DFT results

Boltzmann transport at a constant relaxation time (r2SCAN's bands fitted to HSE06's, with spin-orbit coupling) gives sulvanite-type copper niobium sulfide (temperature: 600, bands: hse06, doping: 21) a Seebeck coefficient with 10²¹ electrons per cm³ at 600 K from the bands alone of -127 μV/K, a conductivity mass with 10²¹ electrons per cm³ at 600 K of 1.39 mₑ, a complexity factor with 10²¹ electrons per cm³ at 600 K of 2.3, a peak power factor with electrons at 600 K for 10 fs of 34.2 μW/(cm K²), a peak power factor with electrons at 600 K for 10 fs along the best axis of 34.2 μW/(cm K²) and a ratio of the best axis's peak power factor with electrons at 600 K to the worst axis's at that doping of 1.0.
a constant relaxation time in r2SCAN with spin-orbit coupling gives rhombohedral antimony tritelluride in R-3m (temperature: 600, doping: 21) a Seebeck coefficient with 10²¹ electrons per cm³ at 600 K from the bands alone of -87 μV/K and a Seebeck coefficient with 10²¹ holes per cm³ at 600 K from the bands alone of 61 μV/K.
a constant relaxation time in r2SCAN with spin-orbit coupling predicts that Tl2PtCl6 in Fm-3m (temperature: 600, doping: 21) has a Seebeck coefficient with 10²¹ electrons per cm³ at 600 K from the bands alone of -79 μV/K and a Seebeck coefficient with 10²¹ holes per cm³ at 600 K from the bands alone of 197 μV/K.
a constant relaxation time in r2SCAN with spin-orbit coupling predicts that CaZn2P2 in P-3m1 (temperature: 600, doping: 21) has a Seebeck coefficient with 10²¹ electrons per cm³ at 600 K from the bands alone of -82 μV/K and a Seebeck coefficient with 10²¹ holes per cm³ at 600 K from the bands alone of 62 μV/K.